DFT results

Task: estimate the r2SCAN+rVV10 result for a bismuth adatom on gold (111).
Answer: shortest distance to an Au atom at the most stable adsorption site 2.72 Å, adatom z coordinate at its ground-state site, with the clean surface's topmost atom at z = 0 2.04 Å, Bader charge in the ground-state adsorption site 0.55 e, Hirshfeld spin moment (absolute value) of the adsorbed atom at its global-minimum adsorption site 0.00 μ_B and E(hcp) − E(fcc) 0.146 eV